α-cristobalite SiO2(101) surface with 4.9 OCH3 groups per nm², etch step (*O)3Si(OCH3) + H2O(g) → (*O)3Si(OH) + CH3OH(g) (H2O replacing OCH3), simulation box with 1.63 nm² in-plane area | transition-state theory on HSE06-D3(BJ)//r2SCAN+rVV10 with a CCSD(T) cluster correction (remark: r2SCAN+rVV10 missed its lab check on barriers) | log10 of the rate of crossing the barrier in s⁻¹ (from the gas at 1 Torr, per free site, 25 °C): -19.9 | log10 of the rate of crossing the barrier in s⁻¹ (from the gas at 1 Torr, per free site, 250 °C): -10.6 | log10 of the rate of crossing the barrier in s⁻¹ (from the gas at 1 Torr, per free site, 600 °C): -5.6 | log10 of the rate constant of crossing the barrier in s⁻¹ (from the adsorbed state, 25 °C): -16.3 | log10 of the rate constant of crossing the barrier in s⁻¹ (from the adsorbed state, 250 °C): -4.6 | log10 of the rate constant of crossing the barrier in s⁻¹ (from the adsorbed state, 600 °C): 1.5